Calculated properties

Q: What does DFT-PBEsol give for MgBiO3 [R-3]?
A: The K0 is 124 GPa.

Task: estimate the PET-OMAD-S (machine-learned potential) result for Ta2MoZnGa [Pmc21].
Answer: K0 198 GPa

Q: What does DFT (r2SCAN) give for SrAl2S4 [Cccm]?
A: The K0 is 40 GPa.

Q: What does PET-OMat-S (machine-learned potential) give for Al4Te5S [Cm, monoclinic]?
A: The K0 is 20 GPa.

Task: estimate the MACE-MPA-0 (machine-learned potential) result for Co2Cu5Al [Pmm2, orthorhombic].
Answer: K0 138 GPa

Q: What does DFT-PBEsol give for K2HfH2F4 [Amm2, orthorhombic]?
A: The K0 is 55 GPa.

Q: What does DFT-PBEsol give for PdAgSn4 [P4/mmm, tetragonal]?
A: The K0 is 78 GPa.

Q: What does PET-OMat-S (machine-learned potential) give for Co4CuGa5 [P4/mmm, tetragonal]?
A: The K0 is 149 GPa.